DFT results

Q: What does r²SCAN give for an interfacial O vacancy in the SiO2/Si(001) model 3 (5.6 Å into a-SiO2 from interface 1, 2 Si neighbors (E_F = E_VBM of Si, μ set by O2 molecules)) (remark: one site in one model; not converged with the cell's size; not checked against measurements)?
A: The formation energy (charge +1) is 7.93 eV.

Task: estimate the rev-vdW-DF2 result for flake-C10 adsorbed on Ir(211) (flake-C10: two fused rings of six bare carbon atoms) (remark: this method missed its lab check).
Answer: formation energy (against CH4(g) and H2(g)) 15.71 eV

Task: estimate the optB88-vdW//rev-vdW-DF2 result for CH2 on Ru(10-11) (remark: the same calculation in rev-vdW-DF2 missed its lab check).
Answer: formation energy (against CH4(g) and H2(g)) 0.31 eV

Task: estimate the RPBE//rev-vdW-DF2 result for SiC adsorbed on Ni-terminated δ-Ni2Si(100) (axes b < a < c) (remark: the same calculation in rev-vdW-DF2 missed its lab check; the surface itself rearranges).
Answer: formation energy (against CH4(g), SiH4(g) and H2(g)) 2.45 eV